First-principles data

Formula, Symmetry, Method, Remark, Highest optical phonon frequency at Γ [1/cm]
Ta2CO, #123, DFT-PBEsol, without LO-TO splitting, 538